First-principles data

crystal, space group, theory, remark, result
tetragonal Hf-W compound Hf8W, "I4/mmm, no. 139", AM05, doubtful: it includes the strain energy of another functional's geometry, enthalpy of formation 0.1 eV atom⁻¹
tetragonal V-Fe compound V2Fe, "I4/mmm, no. 139", r2SCAN, doubtful, bulk modulus 170 GPa